First-principles data

Compound	Space group	System	Functional	Remark	Result
HfO2(-111) (monoclinic, hydroxylated, 2.3 terminal OH + 2.3 bridging OH + 2.3 H2O per nm²)	-	F atom (bonded to Mo; one of 2 alike) of intact adsorbed MoF6, 0.76 nm⁻² coverage	r2SCAN ΔSCF on r2SCAN+rVV10 geometries	not checked against measurements; a bond of the surface opens; less sure, as electrons probably drifted into a level that the hole pulls down	core-level F 1s binding-energy shift (relative to F bonded to Mo in gaseous MoF6) -3.51 eV; final-state (screening) part of the F 1s shift (relative to F bonded to Mo in gaseous MoF6) -1.58 eV
non-crystalline In-Zn oxide of metal composition In:Zn = 1:1	-	O atom (bonded to 1 In and 2 Zn; 2.96 Å from the defect) at an O vacancy (charge +2; the missing O was bonded to 4 In; nearest metals In at 2.6 Å, In at 2.7 Å, In at 2.7 Å, In at 2.8 Å and Zn at 3.4 Å)	LAK on r2SCAN geometries	such values missed their lab check; a learned potential made the glass; includes a lasting rearrangement of the glass; the sign means little, as η is near 1	quadrupole coupling C_Q of ¹⁷O -3.13 MHz
ordered AlSb0.75As0.25	P-43m	chlorine interstitial defect (Cl(i)), alloy with ordered site occupancies	r2SCAN+rVV10 with HSE06 band edges	a lower state may be missing	zero phonon line (electron capture at charge 0) 1.10 eV; relaxation energy (electron capture at charge 0) 1.24 eV
CH3CH2CH2 on Rh(100)	-	-	RPBE//rev-vdW-DF2	the same calculation in rev-vdW-DF2 missed its lab check	formation energy (against CH4(g) and H2(g)) 2.51 eV
hydroxylated m-ZrO2(001) surface with 7.5 nm⁻² of bridging OH	-	reaction O-Ti(OiPr)3* + H2O → O-Ti(OH)(OiPr)2* + iPrOH (co-reactant's ligand exchange; following O-H* + Ti(OiPr)4 → O-Ti(OiPr)3* + iPrOH; the grafted Ti is bonded to two O and one OH of the surface), calculated in a cell of 1.07 square nanometers	r2SCAN+rVV10	-	highest occupied level of the slab (after the step, with any gaseous product gone, relative to vacuum) -6.25 eV; lowest unoccupied level of the slab (after the step, with any gaseous product gone, relative to vacuum) -2.22 eV; change in the cell's outward dipole (after the step, with any gaseous product gone, from the surface before the step) 0.11 e Å
carbon ingress at the stepped (10-15) face of ruthenium	-	from the most stable adsorbed state of C to its most stable absorbed state at depth ≤ 2.15 Å, at 1.0 atoms/nm²	BEEF-vdW + harmonic transition-state theory on rescaled rev-vdW-DF2 geometries and vibrations	the same calculation in rev-vdW-DF2 missed its lab check; a lower route may have been missed	log10 of the rate constant in s⁻¹ (200 °C) 4.1; log10 of the rate constant in s⁻¹ (300 °C) 5.6; log10 of the rate constant in s⁻¹ (400 °C) 6.7
corundum-type Ga2O3	-	platinum interstitial defect (Pt(i)), under the most favourable growth conditions for the dopant, Δμ_Pt = 0 eV relative to the elemental phase	r2SCAN with HSE06 band edges	a lower state may be missing; an unsure finite-size correction; the guest may have taken a host atom's site; not checked against measurements	formation energy with Fermi level at valence band top (charge +4) -4.27 eV; formation energy with Fermi level in mid gap 5.00 eV
bimolecular gas-phase addition step HBr + MoOCl4 → Mo(OH)BrCl4	-	-	transition-state theory with Eckart tunneling on ωB97M-V//ωB97X-D3(BJ)	not checked against measurements; may be far slower at low pressure	log10 of the rate constant in cm³ molecule⁻¹ s⁻¹ (100 °C, high-pressure limit) -29.6; log10 of the rate constant in cm³ molecule⁻¹ s⁻¹ (200 °C, high-pressure limit) -26.3; log10 of the rate constant in cm³ molecule⁻¹ s⁻¹ (300 °C, high-pressure limit) -24.0; log10 of the rate constant in cm³ molecule⁻¹ s⁻¹ (400 °C, high-pressure limit) -22.4